first transition state in the aqueous cleavage of the Si-O bond of Si(OH)2F-OSiH3 (a cluster model of SiO2) by two HF, 3 further explicit waters, etchant at 1 mol/L, its parts already together, associative path; at this point: Si-F forms and 4 H transfers | B3LYP-D4/C-PCM | interatomic distance r(Si-O) for the bond to the departing group 1.630 Å | unsigned wavenumber of the imaginary mode 225 cm-1 | incipient Si–F bond length 2.169 Å | entering group–reaction centre–leaving group angle 83 degrees
amorphous Ta2O5 surface bearing 4.7 OH groups per nm², reaction [C6H6N]* + Ru(tmm)(CO)3 → [C6H6N]Ru(tmm)(CO)2* + CO (Ru(tmm)(CO)3 = tricarbonyl(trimethylenemethane)ruthenium) at a full inhibitor layer of aniline (bound by aniline + OH* → C6H6N* + H2O; 3.9 per nm²), less one molecule per cell,, 1.27 nm² periodic slab model | r2SCAN+rVV10 (remark: not checked against measurements; one patch of a glass that a learned potential made; the slab has a lower form) | reaction energy with the products still adsorbed, referenced to the separated reactants 1.39 eV | ΔE_rxn (separated reactants → separated products) 1.53 eV
gas-phase reaction VCp2 + NH3 → VCp(NH2) + CpH | PBE0-D3(BJ) | imaginary frequency of the transition state (absolute value) 605 cm-1 | N···H separation in the TS structure for the bond undergoing scission 1.631 Å | V···C separation in the TS structure for the bond undergoing scission 3.001 Å | R_TS(C-H) for bond formation 1.204 Å | R_TS(V-N) for bond formation 2.048 Å
otherwise H-terminated 4H-SiC(0001) with bilayer steps, reaction SiH3CH3(g) → SiH2CH3* + H* (dissociative adsorption; SiH2CH3 goes to the C atom and H to the Si atom) at an atom of a step's edge and a top atom bonded to it (bare C and bare Si), 2.62 nm² simulation cell | HSE06-D3(BJ)//r2SCAN+rVV10 (remark: r2SCAN+rVV10 missed its lab check on barriers) | E_a (relative to the adsorbed state) 0.20 eV | transition-state energy relative to the separated reactants -0.58 eV | reverse activation barrier E_a(rev) 2.31 eV
polar orthorhombic (Pca21) ZrO2, (111) film at -1% biaxial strain, uniform polarization reversal with the polar and spacer layers swapping roles | r2SCAN+rVV10 (remark: not checked against measurements) | ΔE_sw (switching barrier) 41.2 meV per formula unit | switched charge density along c divided by two (P_s) 56.0 μC/cm² | spontaneous polarization P_s perpendicular to the film plane 33.1 μC/cm²
the reaction H2* → 2 H* on Ru(0001) precovered with 1.3 dmpd per nm², 1.59 nm² cell, dmpd: 2,4-dimethylpentadienyl | rev-vdW-DF2 (remark: this method missed its lab check on clean surfaces' barriers; the clean surface's cell may differ in width) | ΔΔE_TS (covered − clean, each vs. gas phase) 0.07 eV
monoclinic (P21/c) Hf0.5Zr0.5O2 with Ta on 3.12% of cation sites and N on 1.56% of anion sites, zero pressure, one Zr16Hf15TaO63N SQS | r2SCAN+rVV10 (remark: not checked against measurements) | ΔE vs. Pca2_1 -41.3 meV per formula unit
single Cu adatom on Mo(110) with Sb in a quarter of its top layer | PBEsol (remark: the same calculation in r2SCAN+rVV10 missed its lab check on metal adatoms; the added element's arrangement is assumed) | adsorption energy relative to the free atom (negative = bound) -3.284 eV
otherwise H-passivated Si(110) surface, reaction Si2H5* → SiH* + SiH4(g) (elimination from an adsorbed fragment; the group's SiH3 leaves with one of its own H atoms) at two bonded surface atoms (Si-Si2H5 and Si-H), 1.25 nm² simulation cell | HSE06-D3(BJ)//r2SCAN+rVV10 (remark: not checked against measurements) | reaction energy to the separated products 2.21 eV
Al3Ru2 (I4/mmm), point defect Al_Ru | PBEsol + dilute-defect thermodynamics (remark: not checked against measurements) | effective defect formation energy in the stoichiometric compound at low temperature 1.82 eV
Na + Pb system (two neutral atoms in free space), ΔE = E_pair − ΣE_atom, lowest electronic state identified | scalar-relativistic LDA (remark: not checked against measurements; lacks spin-orbit coupling, which matters here) | two-body interaction energy at 1.5 Å separation 14.53 eV | two-body interaction energy at 1.6 Å separation 9.784 eV | two-body interaction energy at 1.8 Å separation 4.225 eV | two-body interaction energy at 2 Å separation 1.403 eV | two-body interaction energy at 2.2 Å separation -0.070 eV | two-body interaction energy at 2.4 Å separation -0.823 eV
gaseous Co(EtCp), name: (ethylcyclopentadienyl)cobalt | B2GP-PLYP-D3(BJ)//ωB97X-D3(BJ) (remark: not checked against measurements) | EA_v 0.74 eV | adiabatic electron affinity (AEA) 0.78 eV | anion vertical electron detachment energy (VEDE) 0.83 eV
Si at the Σ11 (113) symmetric tilt boundary about [1-10] in fcc Rh, occupying Rh lattice sites, 8.35 solutes per nm² | LAK + Landauer transport (remark: the same calculation in r2SCAN missed its lab check on pure metals' clean boundaries; the solute changed the boundary's structure; may not be converged) | solute-induced increase in specific grain boundary resistance 0.333 fΩ m² | RA product 0.519 fΩ m² | average probability of electron reflection 55.3 % | area-normalized Landauer conductance 1.065 ×10¹⁵ S/m²
tungsten(VI) oxide (WO3) (P2_1/c), point defect B_W, growth conditions chosen to minimise the dopant's formation energy, chemical potentials of -4.7 eV (B) and -5.96 eV (W) referenced to the elements | r2SCAN with HSE06 band edges (remark: not checked against measurements) | ΔE_f(q = +3) with the Fermi energy at the VBM 0.53 eV | ΔE_f(q = +2) with the Fermi energy at the VBM 1.20 eV | ΔE_f(q = 0) with the Fermi energy at the VBM 4.82 eV | ΔE_f(q = -1) with the Fermi energy at the VBM 7.01 eV | ΔE_f(q = -2) with the Fermi energy at the VBM 8.62 eV | ΔE_f(q = -3) with the Fermi energy at the VBM 10.02 eV
single Ag atom on unsupported 1H-phase WSe2 monolayer with one substitutional O at an upper-face Se site | RPBE on r2SCAN+rVV10 geometries (remark: not checked against measurements) | penetration barrier from above, relative to the landing site 5.08 eV | through-layer migration barrier for an atom landing on the lower face, relative to its landing site 5.14 eV
F-covered diamond(100) at 2.0 F atoms/nm², starting from the clean (2×1) symmetric-dimer surface, reaction F(g) → F(surface), in-plane supercell area: 1.01 nm2 | HSE06//r2SCAN+rVV10 (remark: r2SCAN+rVV10 missed its lab check on metals; r2SCAN+rVV10's magnetism here may be an artefact) | average reaction energy from zero to this coverage -4.70 eV
monoclinic HfO2 (P21/c), W on Hf's site, charge -1, spin 3/2, about C1 symmetry, nucleus: O with 3 Hf at 2.07 to 2.13 Å and 1 W at 2.72 Å, 2.72 Å from the atom with the most spin | PBEsol on HSE06 geometries | isotropic hyperfine interaction with the oxygen-17 nucleus -13.9 MHz | electron–nuclear dipolar coupling constant T for ¹⁷O (A∥ = A_iso + 2T) -1.76 MHz | e²qQ/h for ¹⁷O 1.33 MHz | Voronoi atomic spin population ρ 0.065 electrons
methylated amorphous SiO2 with 2.8 Si-CH3/nm² and 1.4 OH/nm² (model of SiOCH), reaction O-H* + Ru(EtCp)2 → O-Ru(EtCp)* + EtCpH (Ru(EtCp)2 = bis(ethylcyclopentadienyl)ruthenium) at a full inhibitor layer of butyltrihydroxysilane (bound by Si(nBu)(OH)3 → SiC4H11O3* + H*; 2.8 per nm²), surface cell area 1.45 nm², p = 10 Pa | transition-state theory on optB88-vdW//r2SCAN+rVV10 (remark: not checked against measurements; a higher saddle may lie on the way; a lower path may exist; one patch of a glass that a learned potential made; the slab may have a lower form; with estimated vibrations) | log10 of the surface reaction rate constant relative to the adsorbed state, k in s⁻¹, T = 250 °C -25.4
clean W(110), tricarbonyl(trimethylenemethane)ruthenium adsorbed on a full inhibitor layer of (dimethylamino)trimethylsilane (bound by SiMe3(NMe2) → SiC5H14N* + ½ H2; 2.0 per nm²), 1.48 nm² periodic slab model | r2SCAN+rVV10 (remark: not checked against measurements; it binds more strongly between the inhibitors) | molecular adsorption energy, E(surface + molecule) − E(surface) − E(molecule) -0.39 eV
N occupying the oxygen site in amorphous 3:1:2 In-Ga-Zn oxide, host O site with Ga/Zn/In/In neighbours originally at 1.88/2.01/2.10/2.16 Å | DD-PBE0 (remark: a learned potential made the glass; not checked against measurements, and a related check on crystals missed; one site in one model; may include the glass's own relaxation) | transition level ε(−1/+1) measured down from the CBM 0.75 eV | transition level ε(−1/+1) measured from the VBM 2.20 eV
ditungsten nitride (W2N) (I4_1/amd), point defect Al_N | r2SCAN (remark: not checked against measurements; the host's order may not be its lowest; the ideal crystal is unstable in this method) | Al impurity formation energy, referenced to bulk Al and N2 6.32 eV
titanium trialuminide (Al3Ti) (I4/mmm), isolated [110] nanowire with a diameter of 0.61 nm, made, D022 structure, 10 atoms per repeat, as Al7Ti3 | RPBE on rescaled r2SCAN geometries | density of states at the Fermi level 0.768 states/(eV atom)
the gas-phase dissociation BMe(NEt2) → BMe + NEt2 | r2SCAN-D4//ωB97X-D3(BJ) (remark: not checked against measurements) | bond strength (BDE, 0 K) 4.28 eV
aqueous conversion of [Cu(C3H6NO2)(H2O)4]⁺ (octahedral, doublet, ligand bound by 1 amine N and 1 carboxyl O) to [Cu(C3H6NO2)(H2O)3]⁺ (square pyramidal, doublet, ligand bound by 1 amine N and 1 carboxyl O), balanced by liquid water; ligand, in any protonation state: L-alaninate | r2SCAN-D4/SMD//B3LYP-D4 with no outer waters (remark: not checked against measurements) | standard Gibbs energy change at 25 °C 0.2 kJ mol⁻¹